Computed values

| compound | symmetry | system | theory | remark | result |
|---|---|---|---|---|---|
| AlIr | Pm-3m | Sn_Ir center | PBEsol on r2SCAN geometries | not checked against measurements; may not be converged with the cell's size | dissolution energy of Sn with elemental bulk Sn and Ir as reference states 4.53 eV |
| Y2Si2O7 (amorphous) | - | one triplet O2 molecule, at one cell's lowest site, centred 2.59 Å from the nearest atom of the undisturbed glass, closest contact O to O 2.69 Å | r2SCAN on r2SCAN+rVV10 geometries | not checked against measurements; a learned potential made the glass; the search can miss sites where the gas takes an electron or reacts | solution energy E_sol (gas-phase reference, negative = bound) 0.32 eV |
| GeSe2 (amorphous) | - | one triplet O2 molecule, at one cell's lowest site, centred 3.32 Å from the nearest atom of the undisturbed glass, closest contact O to Se 3.17 Å | r2SCAN on r2SCAN+rVV10 geometries | not checked against measurements; a learned potential made the glass; the search can miss sites where the gas takes an electron or reacts | solution energy E_sol (gas-phase reference, negative = bound) -0.01 eV |
| amorphous Na2Si2O5 | - | one H2 molecule, at one cell's lowest site, centred 2.32 Å from the nearest atom of the undisturbed glass, closest contact H to O 2.33 Å | r2SCAN on r2SCAN+rVV10 geometries | not checked against measurements; a learned potential made the glass | solution energy E_sol (gas-phase reference, negative = bound) -0.05 eV |
| TiB2 | P6/mmm | Mn_Ti center, rich limits set by the pure elements or spontaneous vacancies, ignoring other compounds | RPBE on r2SCAN geometries | not checked against measurements; may not be converged with the cell's size | solution energy of Mn under Ti-rich conditions, relative to bulk Mn 2.89 eV; solution energy of Mn under B-rich conditions, relative to bulk Mn -0.22 eV |
| Al3Ni2 | P-3m1 | Ti_Ni center | PBEsol on r2SCAN geometries | not checked against measurements | dissolution energy of Ti with elemental bulk Ti and Ni as reference states 2.97 eV |
| Ta2C | P-3m1 | chlorine trapped by the carbon vacancy, Cl next to 6 Ta, including the vacancy's formation, Cl taken from HCl with release of H2, removed C referred to the pure element | PBEsol on rescaled r2SCAN geometries | not checked against measurements | solution energy without ZPE correction 4.81 eV; zero-point-corrected dissolution energy (zero-point term from r²SCAN) 4.84 eV |
| V2N | P-31m | Ti_V center, rich limits set by the pure elements or spontaneous vacancies, ignoring other compounds | optB86b-vdW on r2SCAN geometries | not checked against measurements | solution energy of Ti under V-rich conditions, relative to bulk Ti -0.56 eV; solution energy of Ti under N-rich conditions, relative to bulk Ti -2.20 eV |